Within GGA-PBEsol, Mg₂CdZnO₄ (Pm) (+1.6% biaxial strain in the (001) plane, other dimensions held) is found to have an average nearest-neighbor distance ⟨dNN⟩ of 2.012 Å, a minimum first-shell distance around Zn of 1.976 Å and a longest Zn–neighbour distance in the first coordination sphere of 2.032 Å. Within GGA-PBEsol, LiIn₇ (P6̄m2) (on the lattice of LiMg7) is found to have an average nearest-neighbor distance ⟨dNN⟩ of 3.039 Å and an average In-site bond length (12 nearest neighbors) of 3.172 Å. Within GGA-PBEsol, SnSi₂O₆ (C222) (on the lattice of GeSi2O6) is found to have an average nearest-neighbor distance ⟨dNN⟩ of 1.634 Å and an average Sn-site bond length (4 nearest neighbors) of 1.918 Å. Within GGA-PBEsol, MgCdZn₆O₈ (Cm) (+1% biaxial strain in the (001) plane, other dimensions held) is found to have an average nearest-neighbor distance ⟨dNN⟩ of 1.989 Å, a minimum first-shell distance around Cd of 2.153 Å and a longest Cd–neighbour distance in the first coordination sphere of 2.181 Å.